- the aqueous cleavage of the Si-Si bond of Si(OH)3-SiH3 (a cluster model of silicon) by water, 4 further explicit waters, in pure water, associative path: LC-ωPBE-D3(BJ)/SMD//B3LYP-D4 (remark: this method missed its lab check) overall free-energy barrier ΔG‡ (25 °C, largest climb from the reactants or any earlier minimum) 106.7 kJ mol⁻¹, log10 of the per-bond transition state theory rate in s⁻¹ at 25 °C in pure H2O -5.9
- Si-C bond breaking by F⁻ in the water-solvated Si(OH)F2-CH3 cluster model of a low-dielectric-constant organosilicate, 3 extra explicit H2O, [etchant] = 1 M, associative pathway: DLPNO-CCSD(T)/CBS//B3LYP-D4 plus ωB97M-V/SMD solvation (remark: this method missed its lab check) overall free-energy barrier ΔG‡ (25 °C, largest climb from the reactants or any earlier minimum) 161.5 kJ mol⁻¹, log10 of the per-bond transition state theory rate in s⁻¹ at 25 °C in 1 M etchant -15.5
- the aqueous cleavage of the Ge-F bond of [GeF5-F]²⁻ by acid hydrolysis with H3O⁺, 3 further explicit waters, etchant at 1 mol/L, dissociative path: LC-ωPBE-D3(BJ)/SMD//B3LYP-D4 (remark: this method missed its lab check) overall free-energy barrier ΔG‡ (25 °C, largest climb from the reactants or any earlier minimum) 71.0 kJ mol⁻¹, log10 of the per-bond transition state theory rate in s⁻¹ at 25 °C in 1 M etchant 0.3
- oxidation of the Si–Si bond in the silicon cluster model Si(SiH3)F2-SiH3 by ClO⁻ in aqueous solution, with 3 more explicit water molecules and 1 mol dm⁻³ etchant, oxidation in more than one step, not the most favourable route found: ωB97M-V/SMD//B3LYP-D4 (remark: this method missed its lab check) overall free-energy barrier ΔG‡ (25 °C, largest climb from the reactants or any earlier minimum) 46.1 kJ mol⁻¹
- cleavage of the Si–O bond by H3PO4 in water for the Si(OH)3-OSiF3 cluster model of SiO2, associative alternative to the lowest reaction path identified, at 1 M etchant with 3 more explicit waters: r2SCAN-D4/SMD//B3LYP-D4 (remark: this method missed its lab check) overall free-energy barrier ΔG‡ (25 °C, largest climb from the reactants or any earlier minimum) 62.0 kJ mol⁻¹
- aqueous cleavage of the Si-O bond of Si(OH)-O at a corner of the cube Si8O12, whose other corners bear H (a cluster model of SiO2) by HF, 3 extra explicit H2O, [etchant] = 1 M, associative pathway: PBE0-D3(BJ)/SMD//B3LYP-D4 (remark: this method missed its lab check) overall free-energy barrier ΔG‡ (25 °C, largest climb from the reactants or any earlier minimum) 62.5 kJ mol⁻¹, log10 of the per-bond transition state theory rate in s⁻¹ at 25 °C in 1 M etchant 1.9
- the aqueous cleavage of the Si-O bond of Si(OH)3-OAl(OH)3⁻ (a cluster model of a silicate of Al) by HF with H3O⁺, 3 further explicit waters, etchant at 1 mol/L, its parts already together, associative path: ωB97M-V/C-PCM//B3LYP-D4 (remark: this method missed its lab check; the metal has fewer neighbors than in many solids, so may react far more easily than its film; the metal may hold too few waters; forms with a further bridge, which can be much lower, were left out) overall free-energy barrier ΔG‡ (25 °C, largest climb from the reactants or any earlier minimum) 61.4 kJ mol⁻¹, log₁₀(k_TST/s⁻¹) per bond (25 °C, [preassociated etchant] = 1 M) 2.0
- Si–N bond-breaking reaction between HF and Si(NHSiH3)3-NH2 (silicon nitride in the cluster approximation) under aqueous conditions, 3 extra explicit H2O, [etchant] = 1 M, associative pathway: ωB97M-V/SMD//B3LYP-D4 (remark: this method missed its lab check; ωB97M-V's Si-N barriers are far below those from measured etch rates) overall free-energy barrier ΔG‡ (25 °C, largest climb from the reactants or any earlier minimum) 21.1 kJ mol⁻¹, log10 of the per-bond transition state theory rate in s⁻¹ at 25 °C in 1 M etchant 9.1
- Hf-N bond breaking by aqueous HF etchant on surface-oxidized Hf nitride (surface cluster model Hf(OH)3-NH2), 3 added explicit waters, c(etchant) = 1 mol/L, via initial addition of the new group to the metal: DLPNO-CCSD(T)/CBS//B3LYP-D4 plus ωB97M-V/SMD solvation (remark: this method missed its lab check; the metal has fewer neighbors than in many solids, so may react far more easily than its film; the metal may hold too few waters; ωB97M-V's barriers on metals are below measured ones) overall free-energy barrier ΔG‡ (25 °C, largest climb from the reactants or any earlier minimum) 59.7 kJ mol⁻¹, log10 of the per-bond transition state theory rate in s⁻¹ at 25 °C in 1 M etchant 2.3
- the aqueous oxidation of the Ge-Ge bond of GeH(GeH3)(OH)-GeH3 (a cluster model of germanium) by HO2⁻, 3 further explicit waters, etchant at 1 mol/L, one-step oxidation: r2SCAN-D4/SMD//B3LYP-D4 (remark: this method missed its lab check; ωB97M-V's barriers for Ge and SiGe are far above those from measured etch rates) overall free-energy barrier ΔG‡ (25 °C, largest climb from the reactants or any earlier minimum) 40.8 kJ mol⁻¹, log10 of the per-bond transition state theory rate in s⁻¹ at 25 °C in 1 M etchant 5.6
- cleavage of the In–O bond by NH3 in water for the In(OH)2(H2O)-OIn(OH)2(H2O) cluster model of In2O3, 3 added explicit waters, c(etchant) = 1 mol/L, via initial addition of the new group to the metal: PBE0-D3(BJ)/SMD//B3LYP-D4 (remark: this method missed its lab check; the metal has fewer neighbors than in many solids, so may react far more easily than its film; the metal may hold too few waters; ωB97M-V's barriers on metals are below measured ones; forms with a further bridge, which can be much lower, were left out) overall free-energy barrier ΔG‡ (25 °C, largest climb from the reactants or any earlier minimum) 36.6 kJ mol⁻¹, log10 of the per-bond transition state theory rate in s⁻¹ at 25 °C in 1 M etchant 6.4
- solution-phase oxidation by HO2⁻ of the Ge–Si linkage in Ge(SiH3)(OH)2–SiH3 (a cluster mimicking SiGe, with water as solvent), with 6 extra water molecules treated explicitly, 1 mol L⁻¹ etchant, oxidation via a multistep mechanism: ωB97M-V/C-PCM//B3LYP-D4 (remark: this method missed its lab check; ωB97M-V's barriers for Ge and SiGe are far above those from measured etch rates) overall free-energy barrier ΔG‡ (25 °C, largest climb from the reactants or any earlier minimum) 10.3 kJ mol⁻¹, log10 of the per-bond transition state theory rate in s⁻¹ at 25 °C in 1 M etchant 11.0
- the aqueous cleavage of the Si-N bond of Si(NHSiH3)2(OH)-NHSiH3 (a cluster model of silicon nitride) by HF with H3PO4, 3 further explicit waters, etchant at 1 mol/L, its parts already together, an alternative to the lowest path found, associative path: ωB97M-V/SMD//B3LYP-D4 (remark: this method missed its lab check; ωB97M-V's Si-N barriers are far below those from measured etch rates) overall free-energy barrier ΔG‡ (25 °C, largest climb from the reactants or any earlier minimum) 46.1 kJ mol⁻¹
- cleavage of the Ga–N bond by H2SO4 in water for the Ga(OH)2(H2O)-NHGa(OH)2(H2O) cluster model of GaN, with 3 extra waters treated explicitly, 1 mol L⁻¹ preassembled etchant, metal first coordinates the incoming group: LC-ωPBE-D3(BJ)/SMD//B3LYP-D4 (remark: this method missed its lab check; the metal has fewer neighbors than in many solids, so may react far more easily than its film; the metal may hold too few waters; ωB97M-V's barriers on metals are below measured ones; forms with a further bridge, which can be much lower, were left out) overall free-energy barrier ΔG‡ (25 °C, largest climb from the reactants or any earlier minimum) 68.1 kJ mol⁻¹, log₁₀(k_TST/s⁻¹) per bond (25 °C, [preassociated etchant] = 1 M) 0.9
- wet-etch step in which aqueous OH⁻ breaks the Si-O bond of the SiO2 cluster model Si(OH)2F-OSiH3, 3 extra explicit H2O, [etchant] = 1 M, associative pathway: ωB97M-V/SMD//B3LYP-D4 (remark: this method missed its lab check) overall free-energy barrier ΔG‡ (25 °C, largest climb from the reactants or any earlier minimum) 53.9 kJ mol⁻¹, log10 of the per-bond transition state theory rate in s⁻¹ at 25 °C in 1 M etchant 3.3, log10 of the bimolecular Eyring rate constant per bond (L mol⁻¹ s⁻¹, 25 °C, dilute limit) 8.1
- aqueous oxidation of the Ge-Ge bond of Ge(SiH3)2(OH)-GeH3 (a cluster model of SiGe) by HO2⁻, with 3 more explicit water molecules and 1 mol dm⁻³ etchant, oxidation in more than one step, not the most favourable route found: ωB97M-V/SMD//B3LYP-D4 (remark: this method missed its lab check; ωB97M-V's barriers for Ge and SiGe are far above those from measured etch rates) overall free-energy barrier ΔG‡ (25 °C, largest climb from the reactants or any earlier minimum) 84.2 kJ mol⁻¹